BaRuO4 [I41/a] / PBEsol+DMFT (remark: not the ground state) / max. long-lived d moment (PM state) 1.278 μ_B / maximum equal-time d-shell moment 1.957 μ_B
Ni4W [C2/m] / PBEsol+DMFT / max. long-lived d moment (PM state) 0.341 μ_B / maximum equal-time d-shell moment 1.057 μ_B / quasiparticle mass enhancement 2.069
Mo2FeKO8 [P-3], V(Mo)^0 center, 36-atom supercell / PBEsol+DMFT / max. long-lived d moment (PM state) 4.657 μ_B / maximum equal-time d-shell moment 4.692 μ_B
MnInI3 [C2/m] / PBEsol+DMFT (remark: not the ground state) / max. long-lived d moment (PM state) 4.839 μ_B / maximum equal-time d-shell moment 4.855 μ_B
CoFe3Mn, (010)-oriented film, film thickness ~8 Å, plane indexed on the ordered lattice, Pt replacing the outermost Mn atoms / PBEsol+DMFT / max. long-lived d moment (PM state) 2.395 μ_B / maximum equal-time d-shell moment 2.768 μ_B
CrCsP2S7 [C2] / PBEsol+DMFT / max. long-lived d moment (PM state) 3.136 μ_B / maximum equal-time d-shell moment 3.333 μ_B
Cr2CoB2 [P4/mbm], (101) surface, 7.8 Å film / PBEsol+DMFT / max. long-lived d moment (PM state) 3.972 μ_B / maximum equal-time d-shell moment 4.123 μ_B
PtFe [C2/m] / PBEsol+DMFT / max. long-lived d moment (PM state) 2.507 μ_B / maximum equal-time d-shell moment 2.774 μ_B
Fe3V2Si [P6_3/mmc] / PBEsol+DMFT / max. long-lived d moment (PM state) 0.882 μ_B / maximum equal-time d-shell moment 1.967 μ_B / quasiparticle mass enhancement 2.096
NiCu2O3 [Pmmn] / PBEsol+DMFT (remark: not the ground state) / max. long-lived d moment (PM state) 1.863 μ_B / maximum equal-time d-shell moment 1.898 μ_B
MnMgF4(0 0 1) surface [C2/c], film thickness 3.6 Å / PBEsol+DMFT / max. long-lived d moment (PM state) 4.931 μ_B / maximum equal-time d-shell moment 4.938 μ_B
LiCoC4O4 [P-43m], B substituting for C, 12.5% B / PBEsol+DMFT / max. long-lived d moment (PM state) 0.371 μ_B / maximum equal-time d-shell moment 1.321 μ_B
TiPd2Sn, (100) film, about 8 Å thick ({110} on the underlying tetragonal axes) / PBEsol+DMFT / max. long-lived d moment (PM state) 0.688 μ_B / maximum equal-time d-shell moment 1.723 μ_B / quasiparticle mass enhancement 1.367
CrCo8 [I4/mmm], Zn substituting for Co (next to 11 Co and 1 Cr), 1 in 24 / PBEsol+DMFT / max. long-lived d moment (PM state) 1.110 μ_B / maximum equal-time d-shell moment 2.502 μ_B
MnCr2V [F-43m] / PBEsol+DMFT / max. long-lived d moment (PM state) 0.467 μ_B / maximum equal-time d-shell moment 2.150 μ_B / quasiparticle mass enhancement 1.444
InIrNb [P-62m] / PBEsol+DMFT / max. long-lived d moment (PM state) 0.020 μ_B / maximum equal-time d-shell moment 1.732 μ_B / quasiparticle mass enhancement 1.072
TaNb2VN4 [P-6m2] / PBEsol+DMFT / max. long-lived d moment (PM state) 0.059 μ_B / maximum equal-time d-shell moment 1.682 μ_B / quasiparticle mass enhancement 1.127
In4MnMgS8 [R3m], Hg(In) center (4-fold site), 1 in every 8 substituted / PBEsol+DMFT (remark: not the ground state) / max. long-lived d moment (PM state) 4.450 μ_B / maximum equal-time d-shell moment 4.500 μ_B
IrRu2O6, (0001)-oriented film, approximately 8 Å thick, {111} in cubic notation, with sulfur replacing the outermost oxygen / PBEsol+DMFT / max. long-lived d moment (PM state) 0.280 μ_B / maximum equal-time d-shell moment 1.546 μ_B / quasiparticle mass enhancement 1.253
Pd2RbCs3Se4 [Cm] / PBEsol+DMFT / max. long-lived d moment (PM state) 0.000 μ_B / maximum equal-time d-shell moment 0.770 μ_B
Pt2CoFe5 [I4/mmm], V(Co)^0 center, 32-atom supercell / PBEsol+DMFT / max. long-lived d moment (PM state) 2.237 μ_B / maximum equal-time d-shell moment 2.615 μ_B
Bi2FeMgO6 [R3], Sn(Bi) center (site 2 of 2), 1 in every 8 substituted / PBEsol+DMFT / max. long-lived d moment (PM state) 4.698 μ_B / maximum equal-time d-shell moment 4.725 μ_B
NiLi2O6I [R3], Pt(Ni) center, 1 in every 4 substituted / PBEsol+DMFT / max. long-lived d moment (PM state) 1.593 μ_B / maximum equal-time d-shell moment 1.745 μ_B
Ni3Pt5 [P4/mmm], Zn(Ni) center (site 1 of 2), 8.33% Zn-doped / PBEsol+DMFT / max. long-lived d moment (PM state) 0.340 μ_B / maximum equal-time d-shell moment 1.044 μ_B